{"formula": "ordered AlP0.5As0.5", "sg": "No. 156", "xc": "MACE-MPA-0 (machine-learned potential)", "average volume per atom [Å³ per atom]": 22}